Simulation summary

Formula, Space group, Method, Density of states at the Fermi level [per eV per atom]
Sc6Ir2Ga, Immm, r²SCAN, 0.92